{"compound": "bare Ir(111)", "system": "surface Ir atom (bonded to 9 Ir, and to C of the adsorbate; 0.2 Å above the adsorbate-free surface's top heavy atom; one of 2 alike) beside the adsorbed product of the step W(CO)5* → W(CO)4* + CO* (earlier: W(CO)6 dissociates at its bond to CO), coverage 0.98 per nm²", "method": "RPBE ΔSCF on r2SCAN+rVV10 geometries", "remark": "its lab check passed, but had no case like this; the product may have lower forms", "core-level Ir 4f7/2 binding energy (from the Fermi level, calibrated to one measured line) [eV]": 61.06, "core-level Ir 4f7/2 binding-energy shift (relative to the substrate's own line) [eV]": 0.25}